DFT results

FrRb3TeSe in I212121 / DFT-r2SCAN / average distance from Se to its 8 nearest neighbors 3.596 Å